MnNiSe2 [P-3m1, #164], neutral Se-on-Ni antisite defect, 36-atom supercell, referenced to the pure elements by DFT (PBEsol) => formation energy 2.62 eV